DFT results

NaTaO3 (sodium tantalate) (R3c, No. 161)
functional: PBEsol
average high-frequency dielectric constant: 5.278
polarization-averaged long-wavelength refractive index: 2.297
birefringence (ne − no): 0.016

ordered In0.75Ga0.25Se0.75S0.25 (P3m1, No. 156)
functional: PBE+D3(BJ)
lattice parameter a: 3.924 Å
length of lattice vector c: 16.45 Å
mass density: 5.170 g/cm^3
mean nearest-neighbour (NN) spacing: 2.586 Å
minimum first-shell distance around Ga: 2.526 Å
distance from gallium to the furthest atom in its first coordination sphere: 2.631 Å

ordered CsPbBr1.5I1.5 (Pmmm, No. 47)
functional: SevenNet-0 (machine-learned potential)
average volume per atom: 47.9 Å³/atom

RuCu3Al8 (C222)
functional: LDA
formation energy from the elements: -0.25 eV atom⁻¹

ordered W0.25Mo0.75O3 (Pm, No. 6), biaxially strained by +1% in the (001) plane
functional: rVV10
distance from tungsten to the furthest atom in its first coordination sphere: 2.158 Å
(001) out-of-plane strain: -1.478 %

Fe2CoPd (Pmmm)
functional: PBEsol
average volume per atom: 12.1 Å³/atom

ordered Sn0.75Si0.25O2 (Cmmm, No. 65)
functional: MACE-MPA-0+D3(BJ) (machine-learned potential)
formation energy from the elements: -2.11 eV atom⁻¹

Hf2SSe2Te, sheet, -1.6% biaxial strain in its plane
functional: PBEsol
mean nearest-neighbour (NN) spacing: 2.609 Å
thickness excluding van der Waals radii: 3.521 Å
minimum first-shell distance around Hf: 2.504 Å
distance from hafnium to the furthest atom in its first coordination sphere: 2.874 Å